{"formula": "3R-MoS2", "sg": "R3m", "case": "substitutional Ru impurity at the Mo site (RuMo)", "xc": "hybrid DFT (HSE06)", "zero phonon line (electron capture at charge +1) [eV]": 1.02, "relaxation energy (electron capture at charge +1) [eV]": 0.20, "mean phonon energy (electron capture at charge +1) [meV]": 25, "lower bound on the Huang Rhys factor (electron capture at charge +1)": 8.2, "classical barrier to nonradiative capture (electron capture at charge +1) [eV]": 0.82, "emission peak if radiative (electron capture at charge +1) [eV]": 0.82}
{"formula": "one added water molecule (whole or as two hydroxyls) in amorphous InGaZnO4 (cooled at 3 K/ps)", "case": "at a site beside a void where it rests at charge 0 as a whole molecule, with O bonded to Zn at 2.08 Å, Fermi level at the conduction band minimum, against water vapour", "xc": "DFT (r2SCAN)", "remark": "a learned potential made the glass; not checked against measurements, and a related check on crystals missed; without dispersion; one site in one model", "formation energy (charge 0) [eV]": -0.45}
{"formula": "clean (0001) surface of ruthenium", "case": "Mo atom (bonded to 2 O and 2 Cl, and to Ru of the surface) of intact adsorbed MoO2Cl2, adsorbate coverage of 0.99 per nm²", "xc": "r²SCAN ΔSCF on r²SCAN+rVV10 geometries", "remark": "its lab check passed, but had no case like this; partly dissociated, with a bond stretched by over 18%; its calibration, in a metal, may not carry over; at best metastable, as a reacted form is lower; less sure for a transition metal in a compound", "core-level Mo 3d5/2 binding energy (from the Fermi level, calibrated to one measured line) [eV]": 229.06}
{"formula": "amorphous Al2O3 surface with an OH density of 7.2 nm⁻²", "case": "reaction PCl3 → PCl2* + Cl*, supercell area of 1.11 nm²", "xc": "ωB97M-V//r²SCAN+rVV10", "remark": "r2SCAN+rVV10 missed its lab check on barriers; a lower path may exist; one patch of a glass that a learned potential made; the slab has a lower form", "transition-state energy (relative to the separated reactants) [eV]": 0.47}